{"compound": "Ga-substituted rutile TiO2 (8-f.u. supercell, 2 Ga_Ti, 1 oxygen vacancy)", "system": "film orientation: (101), in-plane lattice: clamped to MoO2, space group: P1, configuration: lowest in energy found", "method": "DFT (PBEsol)", "remark": "not checked against measurements; for one orientation of the dopants", "strain-induced energy change ΔE from the zero-stress state [meV per formula unit]": 71.0, "average biaxial stress (+ tensile, − compressive) [GPa]": 8.5, "in-plane film strain due to the basal lattice mismatch (positive if tensile) [%]": 5.48, "in-plane strain imposed via lattice parameter c (positive = tensile) [%]": -6.56}
{"compound": "amorphous SiO2 surface with an OH density of 4.1 nm⁻²", "system": "inhibitor layer of 1,2-ethanedithiol (bound by ethanedithiol → C2H5S2* + H*, opening a bond of the surface), lateral cell area 1.45 nm², 0.7 molecules per square nanometre", "method": "r2SCAN+rVV10", "remark": "one patch of a glass that a learned potential made; sensitive to the site; the slab has a lower form; this layer may not form", "vacuum-aligned highest occupied level of the slab [eV]": -6.41, "conduction band minimum of the slab relative to vacuum [eV]": -1.74}
{"compound": "N2H4* dissociation into NH2NH* + H* on the Ru(0001) surface at an acac coverage of 2.5 nm⁻²", "system": "1.59 nm² cell, acac: acetylacetonate", "method": "r2SCAN+rVV10//rev-vdW-DF2", "remark": "the same calculation in rev-vdW-DF2 missed its lab check on clean surfaces' barriers; the barrier may be too high, as the path starts above the reactants' lowest state; any barrier to entering the layer is left out", "transition-state energy referenced to the vapor-phase reactant [eV]": -1.12}
{"compound": "hydroxyl-terminated bixbyite In2O3(111) (3.4 bridging OH nm⁻²) with an additional 1.1 HCl nm⁻² adsorbed", "system": "reaction HCl(g) → HCl(surface, split or whole), 1.78 nm^2 surface supercell", "method": "RPBE//r2SCAN+rVV10", "remark": "not checked against measurements; a rebuilt layer, which a real surface needn't reach", "integral reaction energy at this coverage, averaged from zero coverage [eV]": -1.33, "average reaction energy from 0.6 per nm² to this coverage [eV]": -1.28}
{"compound": "reaction 3 Ir(acac)(CO)2(g) + 10 SiH2I2(g) → Ir3Si5(s) + 3 CH3C(O)CHCCH2(g) + 5 SiI4(g) + 3/2 CO2(g) + 9/2 CO(g) + 10 H2(g) + 3/2 H2O(g)", "system": "acac: acetylacetonate", "method": "optB88-vdW//rev-vdW-DF2", "remark": "this method missed its lab check, putting depositions too far uphill", "electronic reaction energy ΔEr [eV]": 2.96, "reaction free energy at 200 °C with each gas at 1 bar [eV]": -5.05, "reaction free energy at 300 °C with each gas at 1 bar [eV]": -6.52, "reaction free energy at 400 °C with each gas at 1 bar [eV]": -8.01}
{"compound": "diamond cubic elemental silicon", "space_group": "Fd-3m, No. 227", "system": "Ge-vacancy pair (Ge_Si–V_Si), total magnetic moment 1 μB for q = +1 and 0 μB for q = 0", "method": "DD-r2SCAN", "remark": "the spin is unsure; a lower electronic state was found; such values missed their lab check", "vertical emission energy for recombination of a conduction band electron with the defect in charge state +1 [eV]": 0.43, "E_abs for hole photoemission to the valence band from q = +1 (vertical) [eV]": 0.72}
{"compound": "amorphous InGaZnO4 (cooled at 3 K/ps)", "system": "Ga atom (bonded to 4 O; to 5 O without the defect; 2.33 Å from the defect) at an O vacancy (charge +2; the missing O was bonded to 2 Ga and 2 Zn; nearest metals Ga at 2.1 Å, Zn at 2.2 Å, Zn at 2.3 Å, Ga at 2.3 Å and In at 3.4 Å)", "method": "DFT (r2SCAN)", "remark": "not checked against measurements; a learned potential made the glass; without the cell's charged background, about 0.2 eV higher per unit of positive charge; with the core hole its sign may differ", "Ga 1s XPS binding energy shift (initial-state approximation) referenced to the mean of all Ga sites in the defect-free film [eV]": 0.09, "initial-state ΔBE(Ga 1s) vs. the same atom without the defect [eV]": 0.42}
{"compound": "hydroxylated monoclinic HfO2(-111), with 2.3 terminal OH and 2.3 bridging OH per nm²", "system": "reaction OH* + aniline → NHPh* + H2O, 1.31 nm² cell, gas at 10 Pa", "method": "transition-state theory on rev-vdW-DF2//r2SCAN+rVV10", "remark": "this method missed its lab check on sticking probabilities; a lower path may exist; an unconfirmed saddle; with estimated vibrations", "log10 of the net turnover frequency in s⁻¹ at 150 °C, neglecting competing reactions": -2.5, "log10 of the net turnover frequency in s⁻¹ at 250 °C, neglecting competing reactions": 0.4, "log10 of the net turnover frequency in s⁻¹ at 350 °C, neglecting competing reactions": 0.8, "log10 of the net turnover frequency in s⁻¹ at 450 °C, neglecting competing reactions": 0.9}
{"compound": "bare Mo(110) slab", "system": "C atom (bonded to H, 2 C and Ru; one of 5 alike) of intact adsorbed RuCpEt(CO)2, coverage 0.89 × 10¹⁴ cm⁻²", "method": "RPBE ΔSCF on r2SCAN+rVV10 geometries", "remark": "its lab check passed, but had no case like this", "binding energy of the C 1s photoemission line (zero at the Fermi level, calibrated using one measured line) [eV]": 284.76}
{"compound": "β-phase Si3N4 (0001) surface functionalized with NH2 at 6.0 groups/nm² and NH at 6.0 groups/nm²", "system": "etch step (*N)2(*NH)Si(OH) + H2O(g) → (*N)2Si(OH)2···*NH2 (H2O adding across the Si-N back bond (to *NH), with a neighbouring group of the surface as the proton's relay), supercell cross-section 1.50 nm²", "method": "r2SCAN+rVV10", "zero-point vibrational energy (ZPVE) correction to the barrier height from the adsorbed state [eV]": 0.01, "change in zero-point energy from the separated reactants to the transition state [eV]": 0.09, "ZPE correction to E_ads (before reaction) [eV]": 0.08, "change in zero-point energy from the separated reactants to the product [eV]": 0.16}
{"compound": "α-AlF3(01-12) with one extra AlF3 formula unit", "system": "ligand transfer F* + SiBr4 → Br* + SiFBr3, which hands Br to the added Al atom (originally bonded to 5 F), 1.92 nm^2 surface supercell", "method": "r2SCAN+rVV10", "Bader charge of the reacting Al atom in the activated complex [e]": 2.60, "Bader charge of the reacting F atom in the activated complex [e]": -0.92, "Bader charge of the reacting Si atom in the activated complex [e]": 2.73, "Bader charge of the reacting Br atom in the activated complex [e]": -0.66}
{"compound": "titanium diboride", "space_group": "P6/mmm, No. 191", "system": "O hopping between interstitial positions, direction of highest diffusivity, in the (001) plane, exposed to O2 at 1 bar, treated as a dilute solid solution with no compound precipitation", "method": "r2SCAN + harmonic transition-state theory", "remark": "not checked against measurements", "log₁₀ of the permeability Φ (atoms m⁻¹ s⁻¹) at 100 °C": -26.7, "log₁₀ of the permeability Φ (atoms m⁻¹ s⁻¹) at 400 °C": -7.1, "log₁₀ of the permeability Φ (atoms m⁻¹ s⁻¹) at 800 °C": 2.0}